1. Mn2Rh3Sb (P-3m1), (11-20) surface: r²SCAN E_vac − EF 4.6 eV
2. Ti7N9 (P4/mmm): r²SCAN ΔHf -1.7 eV atom⁻¹
3. Cu3Sc2AlO6 (R-3c): r2SCAN, without spin-orbit coupling, averaged at 300 K, over all directions mean hole effective mass mh* 3.45 m₀
4. NaCaZnSiC6 (P3m1): r²SCAN ΔHf -0.2 eV atom⁻¹
5. FeCo4Al3 (P4/mmm): r²SCAN B0 192 GPa
6. La2BC (C2/m), (40-3) surface: r²SCAN E_vac − EF 2.5 eV
7. B5O3N3 (P-62m): DD-RSH-CAM offset of the lowest direct gap above the band gap calculated with DD-RSH-CAM 0.00 eV
8. Hf11Ge2N10 (P-3m1): r²SCAN ΔHf -1.6 eV atom⁻¹